NaNdO2 in I41/amd, (001) surface, 5.3 Å film by PBEsol+SOC → work function 2.34 eV
WMoGe2Si2 in P4/mmm, (110)-oriented surface, film thickness 6.9 Å by r2SCAN+SOC → work function 4.34 eV
ZrIr2Si, (001) film, about 10 Å thick (on the ordered crystal's own axes), with Co for the outermost Ir by HSE06 (remark: doubtful) → work function 3.74 eV
TaMoTe4, Bi-on-Te substitution (site 2 of 4) in a sheet, substituted fraction x = 1/24 by optPBE-vdW (remark: doubtful) → work function 4.94 eV
MgSc3Au2 in P4/mmm, (110) surface, 9.7 Å film by MS-B86bl → work function 3.71 eV
Y3NiIn2Ga3 in P-62m, (10-10)-oriented surface, film thickness 6.1 Å by HSE06 → work function 3.55 eV
MgB in R-3m, (11-20)-oriented surface, film thickness 4.7 Å by r²SCAN → work function 3.83 eV
TaW6 in I4/mmm, (001)-oriented surface, film thickness 11.1 Å by r2SCAN-L → work function 4.11 eV
ScCu3Ga2 in P63/mmc, (10-10) surface, 10.7 Å film by HSE06 → work function 4.53 eV
CaCuBi in F-43m, (110)-oriented surface, film thickness 9.3 Å by PBEsol → work function 3.23 eV
TiNiAs in Pnma, (100)-oriented surface, film thickness 12.3 Å by PBEsol → work function 3.24 eV
TiTaCo2 in P4/mmm, (110)-oriented surface, film thickness 8.0 Å by MS0 → work function 4.32 eV
Pt4Ni3Sn in I4/mmm, (100) surface, 5.8 Å film by r²SCAN (remark: doubtful) → work function 4.90 eV
Hf4AuS8 in F-43m, (001)-oriented surface, film thickness 15.6 Å by r²SCAN → work function 4.44 eV
ZrTaRu, slab model of the (110) surface, approximately 11 Å thick, with Fe on the outermost Ru sites by PBEsol → work function 3.98 eV
Au4Ag3Al in P4/mmm, (110) surface, 10.5 Å film by HSE06 → work function 4.50 eV
Y3Sn7 in Cmmm, (010)-oriented surface, film thickness 13.1 Å by LDA → work function 4.31 eV
HfTa2Nb2, slab model of the (0001) surface, roughly 10 angstroms thick, using the ordered phase's crystallographic axes, outermost tantalum atoms replaced by titanium by r²SCAN (remark: doubtful) → work function 3.72 eV
Co2Pt, slab model of the (001) surface, approximately 11 Å thick, with Ni on the outermost Co sites by HSE06 → work function 4.65 eV
Pt5In in Cmmm, (010) surface, 6.0 Å film by r2SCAN-L → work function 5.39 eV
La2Au4Ag3, slab model of the (001) surface, roughly 7 angstroms thick, using the ordered phase's crystallographic axes, outermost gold atoms replaced by copper by LDA → work function 3.70 eV
Co3NiAl3 in R3m, (11-20)-oriented surface, film thickness 5.3 Å by r²SCAN (remark: doubtful) → work function 4.24 eV
Nb2TiSe6, Cl-on-Se substitution (next to 1 Nb and 2 Ti) in a sheet, substituted fraction x = 1/18 by r²SCAN → work function 5.27 eV
ThAu2Si2 in I4/mmm, (100)-oriented surface, film thickness 4.3 Å by HSE06 → work function 4.12 eV